Simulation summary

r²SCAN run on Ca-Y-In compound CaY3In4 (R-3m) finished: principal EFG component Vzz at the Ca site = 0.63 ×10²¹ V/m², asymmetry parameter η of the Ca EFG tensor = 0.00, magnitude of the Ca quadrupole coupling constant = 0.623 MHz, highest-frequency Ca NQR line = 0.133 MHz
r2SCAN+rVV10 run on barium silver arsenide (BaAgAs) (I41md) finished: principal EFG component Vzz at the Ba site = -6.01 ×10²¹ V/m², asymmetry parameter η of the Ba EFG tensor = 0.58, magnitude of the Ba quadrupole coupling constant = 34.3 MHz, highest-frequency Ba NQR line = 18.1 MHz, principal EFG component Vzz at the Ag site = 22.4 ×10²¹ V/m², asymmetry parameter η of the Ag EFG tensor = 0.00
r2SCAN+rVV10 run on C7H5BrO2 (C2/c) finished: principal EFG component Vzz at the Br site = 76.8 ×10²¹ V/m², asymmetry parameter η of the Br EFG tensor = 0.19, magnitude of the Br quadrupole coupling constant = 574 MHz, highest-frequency Br NQR line = 288 MHz
r²SCAN run on Y-Ru-Rh-Ga compound YRuRhGa2 (I-4m2) finished: principal EFG component Vzz at the Y site = -9.03 ×10²¹ V/m², asymmetry parameter η of the Y EFG tensor = 0.00, principal EFG component Vzz at the Ru site = 6.99 ×10²¹ V/m², asymmetry parameter η of the Ru EFG tensor = 0.00, magnitude of the Ru quadrupole coupling constant = 77.8 MHz, highest-frequency Ru NQR line = 23.3 MHz
r²SCAN run on Ir3MgO24S6 (R3) finished: principal EFG component Vzz at the Mg site = -0.55 ×10²¹ V/m², asymmetry parameter η of the Mg EFG tensor = 0.00, magnitude of the Mg quadrupole coupling constant = 2.66 MHz, highest-frequency Mg NQR line = 0.799 MHz
r²SCAN run on strontium magnesium zinc silicide (SrMg2Zn2Si2) (R-3m) finished: principal EFG component Vzz at the Sr site = -0.97 ×10²¹ V/m², asymmetry parameter η of the Sr EFG tensor = 0.00, magnitude of the Sr quadrupole coupling constant = 7.17 MHz, highest-frequency Sr NQR line = 1.19 MHz, principal EFG component Vzz at the Mg site = -0.20 ×10²¹ V/m², asymmetry parameter η of the Mg EFG tensor = 0.00
r²SCAN run on calcium yttrium gallium oxide (CaY2GaO) (P4/mmm) finished: principal EFG component Vzz at the Ga site = -0.01 ×10²¹ V/m², principal EFG component Vzz at the O site = -0.46 ×10²¹ V/m², asymmetry parameter η of the O EFG tensor = 0.00, magnitude of the O quadrupole coupling constant = 0.286 MHz, highest-frequency O NQR line = 0.086 MHz
r2SCAN+rVV10 run on ZnInAlTe4 (I-4) finished: principal EFG component Vzz at the Te site = -25.7 ×10²¹ V/m², asymmetry parameter η of the Te EFG tensor = 0.54
r2SCAN+U+rVV10 run on KTlMoCl6 (P-31c) finished: principal EFG component Vzz at the Mo site = 15.7 ×10²¹ V/m², asymmetry parameter η of the Mo EFG tensor = 0.00, magnitude of the Mo quadrupole coupling constant = 8.34 MHz, highest-frequency Mo NQR line = 2.50 MHz, principal EFG component Vzz at the Cl site = 12.5 ×10²¹ V/m², asymmetry parameter η of the Cl EFG tensor = 0.24
r²SCAN run on Hf-Pd-Cu compound HfPd6Cu5 (Cmmm) finished: principal EFG component Vzz at the Hf site = 3.02 ×10²¹ V/m², asymmetry parameter η of the Hf EFG tensor = 0.99, magnitude of the Hf quadrupole coupling constant = 246 MHz, highest-frequency Hf NQR line = 47.3 MHz
r²SCAN run on tetragonal Na3S4Sb finished: principal EFG component Vzz at the Sb site = 0.70 ×10²¹ V/m², asymmetry parameter η of the Sb EFG tensor = 0.00, magnitude of the Sb quadrupole coupling constant = 9.21 MHz, highest-frequency Sb NQR line = 2.76 MHz, principal EFG component Vzz at the S site = 19.3 ×10²¹ V/m², asymmetry parameter η of the S EFG tensor = 0.08
r²SCAN run on YNiIrGe2 (P4/nmm) finished: principal EFG component Vzz at the Y site = -0.54 ×10²¹ V/m², asymmetry parameter η of the Y EFG tensor = 0.00, principal EFG component Vzz at the Ni site = -1.71 ×10²¹ V/m², asymmetry parameter η of the Ni EFG tensor = 0.00, magnitude of the Ni quadrupole coupling constant = 6.70 MHz, highest-frequency Ni NQR line = 3.35 MHz
r2SCAN+U run on magnesium manganese chromium oxide (Mg30MnCrO32) (P4/mmm) finished: principal EFG component Vzz at the Mn site = 0.48 ×10²¹ V/m², asymmetry parameter η of the Mn EFG tensor = 0.00, magnitude of the Mn quadrupole coupling constant = 3.85 MHz, highest-frequency Mn NQR line = 1.16 MHz, principal EFG component Vzz at the Cr site = -10.0 ×10²¹ V/m², asymmetry parameter η of the Cr EFG tensor = 0.00
r²SCAN run on Tm-Pd-Sn compound TmPdSn (Pnma) finished: principal EFG component Vzz at the Pd site = 4.73 ×10²¹ V/m², asymmetry parameter η of the Pd EFG tensor = 0.21, magnitude of the Pd quadrupole coupling constant = 75.5 MHz, highest-frequency Pd NQR line = 22.5 MHz, principal EFG component Vzz at the Sn site = 12.1 ×10²¹ V/m², asymmetry parameter η of the Sn EFG tensor = 0.03
r2SCAN+U+rVV10 run on Tl2InCrCl6 (R-3) finished: principal EFG component Vzz at the Tl site = 1.00 ×10²¹ V/m², asymmetry parameter η of the Tl EFG tensor = 0.02, principal EFG component Vzz at the In site = 3.10 ×10²¹ V/m², asymmetry parameter η of the In EFG tensor = 0.01, magnitude of the In quadrupole coupling constant = 57.8 MHz, highest-frequency In NQR line = 9.63 MHz
r2SCAN+rVV10 run on FrLaMnTe3 (Cmcm) finished: principal EFG component Vzz at the Mn site = -2.88 ×10²¹ V/m², asymmetry parameter η of the Mn EFG tensor = 0.14, magnitude of the Mn quadrupole coupling constant = 23.0 MHz, highest-frequency Mn NQR line = 6.88 MHz
r²SCAN run on palladium silver phosphide (Pd5AgP) (P4/mmm) finished: principal EFG component Vzz at the Ag site = 0.66 ×10²¹ V/m², asymmetry parameter η of the Ag EFG tensor = 0.00, principal EFG component Vzz at the P site = 0.46 ×10²¹ V/m², asymmetry parameter η of the P EFG tensor = 0.00
r2SCAN+rVV10 run on C24H24Cl6Cu2N4O8 (P-1) finished: principal EFG component Vzz at the Cu site = -17.6 ×10²¹ V/m², asymmetry parameter η of the Cu EFG tensor = 0.03, magnitude of the Cu quadrupole coupling constant = 93.5 MHz, highest-frequency Cu NQR line = 46.8 MHz
r²SCAN run on FKO3Se (P-3m1) finished: principal EFG component Vzz at the F site = 21.3 ×10²¹ V/m², asymmetry parameter η of the F EFG tensor = 0.00
r2SCAN+rVV10 run on Br6GeSnSr (P42nm) finished: principal EFG component Vzz at the Ge site = -1.00 ×10²¹ V/m², asymmetry parameter η of the Ge EFG tensor = 0.25, magnitude of the Ge quadrupole coupling constant = 4.76 MHz, highest-frequency Ge NQR line = 0.789 MHz
r²SCAN run on Y-Ni-Rh-Zn compound Y2Ni2Rh5Zn (P4/mbm) finished: principal EFG component Vzz at the Y site = -3.95 ×10²¹ V/m², asymmetry parameter η of the Y EFG tensor = 0.22, principal EFG component Vzz at the Ni site = 1.50 ×10²¹ V/m², asymmetry parameter η of the Ni EFG tensor = 0.62, magnitude of the Ni quadrupole coupling constant = 5.88 MHz, highest-frequency Ni NQR line = 3.13 MHz
r²SCAN run on cobalt gallium germanide (Co3GaGe2) (P6/mmm) finished: principal EFG component Vzz at the Co site = -4.22 ×10²¹ V/m², asymmetry parameter η of the Co EFG tensor = 0.57, magnitude of the Co quadrupole coupling constant = 42.9 MHz, highest-frequency Co NQR line = 8.89 MHz, principal EFG component Vzz at the Ga site = 23.1 ×10²¹ V/m², asymmetry parameter η of the Ga EFG tensor = 0.02
r2SCAN+rVV10 run on strontium yttrium osmium bromide (SrY6OsBr12) (R-3) finished: principal EFG component Vzz at the Sr site = -2.04 ×10²¹ V/m², asymmetry parameter η of the Sr EFG tensor = 0.00, magnitude of the Sr quadrupole coupling constant = 15.0 MHz, highest-frequency Sr NQR line = 2.50 MHz, principal EFG component Vzz at the Y site = -5.80 ×10²¹ V/m², asymmetry parameter η of the Y EFG tensor = 0.46
r²SCAN run on Sr-Pd-Zn compound Sr2PdZn3 (Pmm2) finished: principal EFG component Vzz at the Pd site = 6.72 ×10²¹ V/m², asymmetry parameter η of the Pd EFG tensor = 0.06, magnitude of the Pd quadrupole coupling constant = 107 MHz, highest-frequency Pd NQR line = 32.2 MHz
r²SCAN run on Ca2La3Pt2 (C2/m) finished: principal EFG component Vzz at the Ca site = 2.78 ×10²¹ V/m², asymmetry parameter η of the Ca EFG tensor = 0.07, magnitude of the Ca quadrupole coupling constant = 2.74 MHz, highest-frequency Ca NQR line = 0.587 MHz
r²SCAN run on uranium cobalt germanide (UCoGe) (P63/mmc) finished: principal EFG component Vzz at the Co site = 9.09 ×10²¹ V/m², asymmetry parameter η of the Co EFG tensor = 0.00, magnitude of the Co quadrupole coupling constant = 92.3 MHz, highest-frequency Co NQR line = 19.8 MHz, principal EFG component Vzz at the Ge site = 4.61 ×10²¹ V/m², asymmetry parameter η of the Ge EFG tensor = 0.00
r²SCAN run on Pd-Ag-Zn compound Pd6AgZn (C2/m) finished: principal EFG component Vzz at the Ag site = -0.48 ×10²¹ V/m², asymmetry parameter η of the Ag EFG tensor = 0.52, principal EFG component Vzz at the Zn site = 0.82 ×10²¹ V/m², asymmetry parameter η of the Zn EFG tensor = 0.23, magnitude of the Zn quadrupole coupling constant = 2.41 MHz, highest-frequency Zn NQR line = 0.716 MHz
r²SCAN run on Y3Au4Si2 (C2/m) finished: principal EFG component Vzz at the Si site = 0.40 ×10²¹ V/m², asymmetry parameter η of the Si EFG tensor = 0.55
r²SCAN run on samarium copper antimonide (Sm3Cu3Sb4) (I-43d) finished: principal EFG component Vzz at the Cu site = 0.074 ×10²¹ V/m², asymmetry parameter η of the Cu EFG tensor = 0.00, magnitude of the Cu quadrupole coupling constant = 0.394 MHz, highest-frequency Cu NQR line = 0.197 MHz, principal EFG component Vzz at the Sb site = -17.3 ×10²¹ V/m², asymmetry parameter η of the Sb EFG tensor = 0.00
r²SCAN run on barium platinum phosphide (BaPtP2) (P2/m) finished: principal EFG component Vzz at the Ba site = -7.30 ×10²¹ V/m², asymmetry parameter η of the Ba EFG tensor = 0.12, magnitude of the Ba quadrupole coupling constant = 41.7 MHz, highest-frequency Ba NQR line = 20.9 MHz, principal EFG component Vzz at the P site = 7.34 ×10²¹ V/m², asymmetry parameter η of the P EFG tensor = 0.42
r2SCAN+rVV10 run on lanthanum scandium telluride (La4ScTe7) (Cm) finished: principal EFG component Vzz at the Sc site = 0.17 ×10²¹ V/m², asymmetry parameter η of the Sc EFG tensor = 0.57, magnitude of the Sc quadrupole coupling constant = 0.910 MHz, highest-frequency Sc NQR line = 0.188 MHz
r²SCAN run on Mn-Ni-Al compound MnNi6Al5 (Cmmm) finished: principal EFG component Vzz at the Mn site = -0.34 ×10²¹ V/m², asymmetry parameter η of the Mn EFG tensor = 0.48, magnitude of the Mn quadrupole coupling constant = 2.69 MHz, highest-frequency Mn NQR line = 0.774 MHz